| crystal | symmetry | functional | result |
|---|---|---|---|
| LiBaB3S6 | Cc | r2SCAN | r.m.s. amplitude of vibration of boron parallel to the a axis at 298 K 0.120 Å; RMS atomic displacement (B, b axis, 298 K) 0.119 Å; u_rms,∥c(B, 298 K) 0.161 Å; r.m.s. amplitude of vibration of sulfur parallel to the a axis at 298 K 0.124 Å; RMS atomic displacement (S, b axis, 298 K) 0.120 Å; u_rms,∥c(S, 298 K) 0.212 Å |
| Sr3Pd2O6 | C2/c | r2SCAN | r.m.s. amplitude of vibration of oxygen parallel to the a axis at 298 K 0.081 Å; RMS atomic displacement (O, b axis, 298 K) 0.091 Å; u_rms,∥c(O, 298 K) 0.078 Å |
| YAgSeS | Cmm2 | r2SCAN | r.m.s. amplitude of vibration of selenium parallel to the a axis at 298 K 0.118 Å; RMS atomic displacement (Se, b axis, 298 K) 0.084 Å; u_rms,∥c(Se, 298 K) 0.098 Å; r.m.s. amplitude of vibration of sulfur parallel to the a axis at 298 K 0.085 Å; RMS atomic displacement (S, b axis, 298 K) 0.114 Å; u_rms,∥c(S, 298 K) 0.100 Å |
| silver nickel gold oxide AgNiAuO₄ | Imma | r2SCAN+U | r.m.s. amplitude of vibration of silver parallel to the a axis at 298 K 0.132 Å; RMS atomic displacement (Ag, b axis, 298 K) 0.101 Å; u_rms,∥c(Ag, 298 K) 0.114 Å; r.m.s. amplitude of vibration of nickel parallel to the a axis at 298 K 0.081 Å; RMS atomic displacement (Ni, b axis, 298 K) 0.081 Å; u_rms,∥c(Ni, 298 K) 0.085 Å |
| MgCN₂ | R3̄m | r2SCAN | u_rms,∥c(Mg, 298 K) 0.081 Å; rms vibrational amplitude of magnesium in a direction perpendicular to c at 298 K 0.087 Å; u_rms,∥c(C, 298 K) 0.071 Å; rms vibrational amplitude of carbon in a direction perpendicular to c at 298 K 0.083 Å; u_rms,∥c(N, 298 K) 0.072 Å; rms vibrational amplitude of nitrogen in a direction perpendicular to c at 298 K 0.099 Å |
| Th₂B₂C₃ | Pnnm | r2SCAN | r.m.s. amplitude of vibration of thorium parallel to the a axis at 298 K 0.060 Å; RMS atomic displacement (Th, b axis, 298 K) 0.057 Å; u_rms,∥c(Th, 298 K) 0.060 Å; r.m.s. amplitude of vibration of boron parallel to the a axis at 298 K 0.067 Å; RMS atomic displacement (B, b axis, 298 K) 0.069 Å; u_rms,∥c(B, 298 K) 0.082 Å |
| TlSCN | Pbcm | r2SCAN | r.m.s. amplitude of vibration of thallium parallel to the a axis at 298 K 0.210 Å; RMS atomic displacement (Tl, b axis, 298 K) 0.215 Å; u_rms,∥c(Tl, 298 K) 0.185 Å; r.m.s. amplitude of vibration of carbon parallel to the a axis at 298 K 0.163 Å; RMS atomic displacement (C, b axis, 298 K) 0.165 Å; u_rms,∥c(C, 298 K) 0.209 Å |
| FeVF6 | R-3 | r2SCAN+U | u_rms,∥c(Fe, 298 K) 0.076 Å; rms vibrational amplitude of iron in a direction perpendicular to c at 298 K 0.080 Å; u_rms,∥c(V, 298 K) 0.073 Å; rms vibrational amplitude of vanadium in a direction perpendicular to c at 298 K 0.076 Å; u_rms,∥c(F, 298 K) 0.111 Å; rms vibrational amplitude of fluorine in a direction perpendicular to c at 298 K 0.108 Å |
| Ba₃Pt₄Al₄ intermetallic | Cmcm | r2SCAN | r.m.s. amplitude of vibration of aluminum parallel to the a axis at 298 K 0.104 Å; RMS atomic displacement (Al, b axis, 298 K) 0.116 Å; u_rms,∥c(Al, 298 K) 0.119 Å |
| MnVF4 | Cmmm | r2SCAN+U | r.m.s. amplitude of vibration of manganese parallel to the a axis at 298 K 0.087 Å; RMS atomic displacement (Mn, b axis, 298 K) 0.102 Å; u_rms,∥c(Mn, 298 K) 0.080 Å; r.m.s. amplitude of vibration of vanadium parallel to the a axis at 298 K 0.088 Å; RMS atomic displacement (V, b axis, 298 K) 0.080 Å; u_rms,∥c(V, 298 K) 0.073 Å |
| lanthanum manganese sulfide La₃MnS₆ | Cmc2₁ | r2SCAN+rVV10 | r.m.s. amplitude of vibration of lanthanum parallel to the a axis at 298 K 0.102 Å; RMS atomic displacement (La, b axis, 298 K) 0.106 Å; u_rms,∥c(La, 298 K) 0.101 Å; r.m.s. amplitude of vibration of manganese parallel to the a axis at 298 K 0.129 Å; RMS atomic displacement (Mn, b axis, 298 K) 0.111 Å; u_rms,∥c(Mn, 298 K) 0.096 Å |
| CsLi₂BS₃ | Pnma | r2SCAN | r.m.s. amplitude of vibration of boron parallel to the a axis at 298 K 0.130 Å; RMS atomic displacement (B, b axis, 298 K) 0.128 Å; u_rms,∥c(B, 298 K) 0.117 Å; r.m.s. amplitude of vibration of sulfur parallel to the a axis at 298 K 0.165 Å; RMS atomic displacement (S, b axis, 298 K) 0.128 Å; u_rms,∥c(S, 298 K) 0.152 Å |
| lanthanum yttrium oxide LaYO₃ | Ibca | r2SCAN | r.m.s. amplitude of vibration of oxygen parallel to the a axis at 298 K 0.084 Å; RMS atomic displacement (O, b axis, 298 K) 0.083 Å; u_rms,∥c(O, 298 K) 0.084 Å |
| cobalt hafnium fluoride CoHfF₆ | R3̄ | r2SCAN+U | u_rms,∥c(Co, 298 K) 0.091 Å; rms vibrational amplitude of cobalt in a direction perpendicular to c at 298 K 0.091 Å; u_rms,∥c(Hf, 298 K) 0.084 Å; rms vibrational amplitude of hafnium in a direction perpendicular to c at 298 K 0.089 Å; u_rms,∥c(F, 298 K) 0.137 Å; rms vibrational amplitude of fluorine in a direction perpendicular to c at 298 K 0.132 Å |
| calcium zinc arsenide Ca₂ZnAs₂ | Cmc2₁ | r2SCAN | r.m.s. amplitude of vibration of arsenic parallel to the a axis at 298 K 0.082 Å; RMS atomic displacement (As, b axis, 298 K) 0.091 Å; u_rms,∥c(As, 298 K) 0.105 Å |
| monoclinic CuNb₂O₆ | P2₁/c | r2SCAN | r.m.s. amplitude of vibration of copper parallel to the a axis at 298 K 0.073 Å; RMS atomic displacement (Cu, b axis, 298 K) 0.081 Å; u_rms,∥c(Cu, 298 K) 0.091 Å; r.m.s. amplitude of vibration of niobium parallel to the a axis at 298 K 0.061 Å; RMS atomic displacement (Nb, b axis, 298 K) 0.065 Å; u_rms,∥c(Nb, 298 K) 0.066 Å |
| NdAlGe₂O₇ | P2₁/c | r2SCAN | r.m.s. amplitude of vibration of neodymium parallel to the a axis at 298 K 0.067 Å; RMS atomic displacement (Nd, b axis, 298 K) 0.057 Å; u_rms,∥c(Nd, 298 K) 0.065 Å; r.m.s. amplitude of vibration of aluminum parallel to the a axis at 298 K 0.065 Å; RMS atomic displacement (Al, b axis, 298 K) 0.071 Å; u_rms,∥c(Al, 298 K) 0.060 Å |
| rubidium europium oxide RbEuO₂ | R3̄m | r2SCAN | u_rms,∥c(Rb, 298 K) 0.106 Å; rms vibrational amplitude of rubidium in a direction perpendicular to c at 298 K 0.119 Å; u_rms,∥c(Eu, 298 K) 0.087 Å; rms vibrational amplitude of europium in a direction perpendicular to c at 298 K 0.066 Å; u_rms,∥c(O, 298 K) 0.095 Å; rms vibrational amplitude of oxygen in a direction perpendicular to c at 298 K 0.089 Å |
| bismuth zinc iron oxide Bi₂ZnFeO₆ | R3 | r2SCAN+U | u_rms,∥c(Bi, 298 K) 0.082 Å; rms vibrational amplitude of bismuth in a direction perpendicular to c at 298 K 0.079 Å; u_rms,∥c(Zn, 298 K) 0.095 Å; rms vibrational amplitude of zinc in a direction perpendicular to c at 298 K 0.085 Å; u_rms,∥c(Fe, 298 K) 0.084 Å; rms vibrational amplitude of iron in a direction perpendicular to c at 298 K 0.073 Å |
| silver indium sulfide AgInS₂ | R3̄m | r2SCAN | u_rms,∥c(Ag, 298 K) 0.119 Å; rms vibrational amplitude of silver in a direction perpendicular to c at 298 K 0.161 Å; u_rms,∥c(In, 298 K) 0.113 Å; rms vibrational amplitude of indium in a direction perpendicular to c at 298 K 0.092 Å; u_rms,∥c(S, 298 K) 0.106 Å; rms vibrational amplitude of sulfur in a direction perpendicular to c at 298 K 0.106 Å |
| SrSi₂O₅ | Cmce | r2SCAN | r.m.s. amplitude of vibration of strontium parallel to the a axis at 298 K 0.066 Å; RMS atomic displacement (Sr, b axis, 298 K) 0.070 Å; u_rms,∥c(Sr, 298 K) 0.098 Å; r.m.s. amplitude of vibration of silicon parallel to the a axis at 298 K 0.055 Å; RMS atomic displacement (Si, b axis, 298 K) 0.055 Å; u_rms,∥c(Si, 298 K) 0.061 Å |
| M-fergusonite LuNbO₄ | - | r2SCAN | r.m.s. amplitude of vibration of oxygen parallel to the a axis at 298 K 0.082 Å; RMS atomic displacement (O, b axis, 298 K) 0.080 Å; u_rms,∥c(O, 298 K) 0.083 Å |
| strontium bismuth phosphide Sr₃BiP | Pnma | r2SCAN+rVV10 | r.m.s. amplitude of vibration of phosphorus parallel to the a axis at 298 K 0.101 Å; RMS atomic displacement (P, b axis, 298 K) 0.107 Å; u_rms,∥c(P, 298 K) 0.108 Å |
| Sr2CaMoO6 | P21/c | r2SCAN | r.m.s. amplitude of vibration of strontium parallel to the a axis at 298 K 0.092 Å; RMS atomic displacement (Sr, b axis, 298 K) 0.091 Å; u_rms,∥c(Sr, 298 K) 0.092 Å; r.m.s. amplitude of vibration of calcium parallel to the a axis at 298 K 0.074 Å; RMS atomic displacement (Ca, b axis, 298 K) 0.072 Å; u_rms,∥c(Ca, 298 K) 0.075 Å |
| strontium calcium telluride SrCa₅Te₆ | C2/m | r2SCAN+rVV10 | r.m.s. amplitude of vibration of strontium parallel to the a axis at 298 K 0.105 Å; RMS atomic displacement (Sr, b axis, 298 K) 0.105 Å; u_rms,∥c(Sr, 298 K) 0.105 Å; r.m.s. amplitude of vibration of calcium parallel to the a axis at 298 K 0.111 Å; RMS atomic displacement (Ca, b axis, 298 K) 0.111 Å; u_rms,∥c(Ca, 298 K) 0.111 Å |
| IrSbP | P2₁/c | r2SCAN | r.m.s. amplitude of vibration of phosphorus parallel to the a axis at 298 K 0.059 Å; RMS atomic displacement (P, b axis, 298 K) 0.058 Å; u_rms,∥c(P, 298 K) 0.058 Å |
| ZnAs2O4 | P21/c | r2SCAN+rVV10 | r.m.s. amplitude of vibration of zinc parallel to the a axis at 298 K 0.117 Å; RMS atomic displacement (Zn, b axis, 298 K) 0.107 Å; u_rms,∥c(Zn, 298 K) 0.112 Å; r.m.s. amplitude of vibration of arsenic parallel to the a axis at 298 K 0.101 Å; RMS atomic displacement (As, b axis, 298 K) 0.102 Å; u_rms,∥c(As, 298 K) 0.106 Å |
| Mg6ZnVO8 | P4/mmm | r2SCAN+U | u_rms,∥c(Mg, 298 K) 0.064 Å; rms vibrational amplitude of magnesium in a direction perpendicular to c at 298 K 0.065 Å; u_rms,∥c(Zn, 298 K) 0.070 Å; rms vibrational amplitude of zinc in a direction perpendicular to c at 298 K 0.067 Å; u_rms,∥c(V, 298 K) 0.054 Å; rms vibrational amplitude of vanadium in a direction perpendicular to c at 298 K 0.054 Å |
| barium magnesium silicide BaMg₅Si₃ | Cmcm | r2SCAN | r.m.s. amplitude of vibration of barium parallel to the a axis at 298 K 0.110 Å; RMS atomic displacement (Ba, b axis, 298 K) 0.148 Å; u_rms,∥c(Ba, 298 K) 0.111 Å; r.m.s. amplitude of vibration of magnesium parallel to the a axis at 298 K 0.110 Å; RMS atomic displacement (Mg, b axis, 298 K) 0.103 Å; u_rms,∥c(Mg, 298 K) 0.127 Å |
| calcium nickel palladium oxide CaNiPd₃O₈ | R3̄m | r2SCAN+U | u_rms,∥c(Ca, 298 K) 0.091 Å; rms vibrational amplitude of calcium in a direction perpendicular to c at 298 K 0.099 Å; u_rms,∥c(Ni, 298 K) 0.106 Å; rms vibrational amplitude of nickel in a direction perpendicular to c at 298 K 0.063 Å; u_rms,∥c(Pd, 298 K) 0.094 Å; rms vibrational amplitude of palladium in a direction perpendicular to c at 298 K 0.053 Å |
| CsUO₃Cl | P2₁/m | r2SCAN | r.m.s. amplitude of vibration of cesium parallel to the a axis at 298 K 0.144 Å; RMS atomic displacement (Cs, b axis, 298 K) 0.131 Å; u_rms,∥c(Cs, 298 K) 0.170 Å; r.m.s. amplitude of vibration of uranium parallel to the a axis at 298 K 0.107 Å; RMS atomic displacement (U, b axis, 298 K) 0.076 Å; u_rms,∥c(U, 298 K) 0.118 Å |
| CrSb₂S₆ | C2/m | r2SCAN+rVV10 | r.m.s. amplitude of vibration of chromium parallel to the a axis at 298 K 0.092 Å; RMS atomic displacement (Cr, b axis, 298 K) 0.076 Å; u_rms,∥c(Cr, 298 K) 0.091 Å; r.m.s. amplitude of vibration of antimony parallel to the a axis at 298 K 0.103 Å; RMS atomic displacement (Sb, b axis, 298 K) 0.080 Å; u_rms,∥c(Sb, 298 K) 0.105 Å |